{"compound": "tetragonal Hg5Al2Te8", "space_group": "#119", "method": "r2SCAN meta-GGA", "formation energy [eV/atom]": -0.3}
{"compound": "tetragonal GaSiSb(112) slab", "space_group": "#92", "method": "r2SCAN meta-GGA", "E_surf [J/m^2]": 0.8}
{"compound": "trigonal Mo5Ru(01-12) slab", "space_group": "#164", "method": "r²SCAN+rVV10", "E_surf [J/m^2]": 3.4}
{"compound": "trigonal Y3GeS2", "space_group": "#151", "method": "r2SCAN meta-GGA", "theoretical density [g/cm^3]": 4.91, "energy relative to competing phases [meV per atom]": -11, "atomization energy per atom [eV/atom]": 5.64, "electronic DOS g(E_F) [per eV per atom]": 0.24}